{"compound": "Pt3P2S8", "space_group": "No. 164", "method": "r2SCAN+rVV10", "modulus of rigidity (G) [GPa]": 10, "Young's modulus E [GPa]": 25}
{"compound": "Ca3Zr2O7", "space_group": "No. 36", "method": "r²SCAN", "net magnetic moment μ [Bohr magnetons per atom]": 0.00}
{"compound": "CaNi5B2", "space_group": "No. 71", "method": "r²SCAN", "ρ [g/cc]": 6.65, "decomposition energy (negative if stable) [meV per atom]": 36, "cohesive energy [eV per atom]": 5.01, "total density of states (TDOS) at E_F [per eV per atom]": 0.41}
{"compound": "ζ-Fe2N-type divanadium carbide", "system": "(1 1 1) facet", "method": "LDA", "γ_surf [J/m²]": 3.39}